Calculated properties

[DFT (LDA)] CsKNa2C4 (Pmm2): theoretical bandgap = 3.41 eV
[DFT-PBEsol] AuScSe2 (R-3m): theoretical bandgap = 0.43 eV